DFT results

Crystal & Space group & Theory & Incompressibility [GPa] \\
\hline
Sc$_3$MgO & Cmmm & SevenNet-0 (machine-learned potential) & 76 \\
Ta$_3$TiCN$_3$ & P3m1 & MACE-MPA-0 (machine-learned potential) & 307 \\